Computed values

Calculations on monoclinic Ca4Sn2S3O5 (space group Pm) (+0.5% (001) biaxial strain) with hybrid DFT (HSE06) yield a lattice constant a of 6.690 Å, a lattice constant b of 3.484 Å, a lattice constant c of 10.88 Å, a density of 3.877 g/cm³, a mean distance to the nearest neighbour of 2.264 Å and a shortest distance from Ca to its first shell of neighbours of 2.254 Å.

Calculations on tetragonal USbBi (space group P4/nmm) with HLE17 yield a net magnetic moment of 1.07 μB/atom.